Relaxed structures from a DFT study of the gas-phase protolysis Si(OCH3)4 + PH3 → CH3OSi(OCH3)(PH2)OCH3 + CH3OH

They can include metastable forms and fragments. Learned potentials proposed many of the starting structures.

A free molecule (3 C, 11 H, 3 O, 1 P and 1 Si atoms, singlet), relaxed in ωB97X-D3(BJ):
19
pbc="F F F"
C -0.858 -2.347 -0.833
H 0.149 -2.782 -0.931
H -1.548 -2.884 -1.5
H -1.199 -2.477 0.209
O -0.857 -0.975 -1.205
Si 0 0.153 -0.398
P -0.232 2.024 -1.59
H 0.83 2.679 -0.911
H 0.587 1.55 -2.647
O 1.526 -0.397 -0.227
C 2.489 0.215 0.614
H 2.727 1.237 0.27
H 3.41 -0.387 0.579
H 2.133 0.266 1.656
O -0.557 0.412 1.123
C -1.883 0.841 1.387
H -2.112 1.787 0.867
H -1.987 1.001 2.47
H -2.618 0.083 1.067
